Calculated properties

amorphous SiO2 surface with an OH density of 4.1 nm⁻², reaction O-H* + Ru(tmm)(CO)3 → O-Ru(CO)3(tmm·H)* (Ru(tmm)(CO)3 = tricarbonyl(trimethylenemethane)ruthenium) at a full inhibitor layer of acetic acid (bound by AcOH + OH* → C2H3O2* + H2O; 3.4 per nm²), less one molecule per cell,, supercell area 1.45 nm², p_gas = 10 Pa
functional: transition-state theory on optB88-vdW//r²SCAN+rVV10
remark: not checked against measurements; one patch of a glass that a learned potential made; the slab has a lower form; with estimated vibrations
Arrhenius activation energy E_a with the adsorbed state as initial state, T = 250 °C: 1.17 eV
log10 of the first-order rate constant for reaction of the adsorbed species, in s⁻¹, at 250 °C: 1.2
log10(k_rev/s⁻¹) at 250 °C: 3.1
log10 of the site-normalized forward reaction rate in s⁻¹ at 250 °C, treating the reaction as irreversible: -5.7

gaseous PtMe3(OH)⁻, doublet, in loosely held pieces, anion of: hydroxotrimethylplatinum
functional: ωB97X-D3(BJ)
minimum Pt-C distance: 2.053 Å
Pt–O distance: 1.986 Å

the gas-phase reaction Mo(OMe)5 → MoH(OMe)4 + HCHO
functional: transition-state theory on CCSD(T)//PBE0-D3(BJ)
remark: not checked against measurements; the saddle lies below the separated products
log10 of the high-pressure-limit rate constant in s⁻¹ at 200 °C: -7.5
log10 of the high-pressure-limit rate constant in s⁻¹ at 300 °C: -3.8
log10 of the high-pressure-limit rate constant in s⁻¹ at 400 °C: -1.3

SiO(a) → O(a) + Si(a) dissociation step on the Ir(211) facet
functional: optB88-vdW//rev-vdW-DF2
remark: not checked against measurements
surface reaction energy ΔE, each adsorbate in its own cell: 0.04 eV

ruthenium monoaluminide (space group Pm-3m), one O atom captured by the Ru monovacancy
functional: r²SCAN+rVV10 on rescaled r²SCAN geometries
remark: not checked against measurements
base-10 logarithm of the number of vacancies per host atom needed to bind half of the oxygen atoms at 100 °C: -14.0
base-10 logarithm of the number of vacancies per host atom needed to bind half of the oxygen atoms at 400 °C: -8.2
base-10 logarithm of the number of vacancies per host atom needed to bind half of the oxygen atoms at 800 °C: -5.5

antipolar orthorhombic (Pbca) HfO2 with Si on 6.25% of the cation sites, clamped to the polar phase's (111) plane at +2% biaxial strain, in its own lowest orientation, one quasi-random Hf30Si2O64 cell
functional: r²SCAN+rVV10
Bader charge of Si (average): 3.27 e
Bader charge of Hf (average): 2.73 e
Bader charge of O (average): -1.38 e

an isolated pair of neutral Zn and Cs atoms, lowest electronic state found, spin-unrestricted
functional: scalar-relativistic r²SCAN
number of excess majority-spin electrons at a distance of 0.3 Å: 1
number of excess majority-spin electrons at a distance of 0.35 Å: 1
number of excess majority-spin electrons at a distance of 0.4 Å: 1
number of excess majority-spin electrons at a distance of 0.45 Å: 5
number of excess majority-spin electrons at a distance of 0.5 Å: 3
number of excess majority-spin electrons at a distance of 0.6 Å: 3

the gas-phase reaction SiH2I2 → SiH2I + I
functional: CCSD(T)//PBE0-D3(BJ)
remark: not checked against measurements
enthalpy change for the reaction at 298 K: 296.9 kJ mol⁻¹

Si vacancy near the interface of SiO2 on Si(001) under 1.5% biaxial tension, 7.6 Å from interface 1 into the Si, bonded to 4 Si atoms
functional: HSE06
remark: one site in one model; this method missed its lab check
a_iso (29Si, atom with the most spin, q = +1): -242.6 MHz

amorphous In-Ga-Zn oxide (In:Ga:Zn = 1:3:2), Ga atom (neighbours O at 1.85, 1.88, 1.88 and 1.94 Å; nearest metal Ga at 2.89 Å; 2.43 Å from the defect) at interstitial H (charge 0; as H on metal; nearest metals Zn at 1.8 Å, Ga at 2.4 Å, Ga at 2.6 Å, Ga at 3.1 Å and Ga at 3.3 Å)
functional: LAK on r²SCAN geometries
remark: a learned potential made the glass; this form is never the stable one in HSE06
l = 0 component of the spin population in the atom's PAW augmentation sphere: -0.002 electrons
l = 1 projected spin population in the atom's PAW augmentation sphere: -0.002 electrons
on-site d spin population (PAW sphere): 0.003 electrons

a-InGaZnO4 obtained at a quenching rate of 3 K ps⁻¹, O vacancy (charge +1; the missing O was bonded to 2 In, 1 Ga and 1 Zn; nearest metals Ga at 1.5 Å, Zn at 2.0 Å, In at 2.1 Å, In at 2.6 Å and Zn at 3.3 Å)
functional: LAK on r²SCAN geometries
remark: not checked against measurements; a learned potential made the glass; this form is never the stable one in HSE06
standard deviation of the complete electron paramagnetic resonance line shape from hyperfine coupling to indium, gallium and hydrogen nuclei: 46.3 mT
overall ESR hyperfine broadening from In, Ga and H nuclei (standard deviation σ, single dominant nucleus excluded): 11.7 mT
spin-density participation ratio normalised to a cell of about 170 atoms: 0.053

fluorinated β-Ga2O3(010), with 11.6 F per nm², ligand transfer F* + SnCl4 → Cl* + SnFCl3, which hands Cl to a top Ga atom (originally bonded to 3 F and 2 O), 1.37 nm² cell
functional: r²SCAN+rVV10
remark: not checked against measurements; the surface is metastable, as it has a lower form
energy of adsorption before the reaction step (negative if bound): -1.45 eV
E_rxn, isolated reactants to isolated products: -0.06 eV
ΔE_rxn (separated reactants → adsorbed products, before desorption): -1.59 eV
desorption energy of the volatile product: 1.53 eV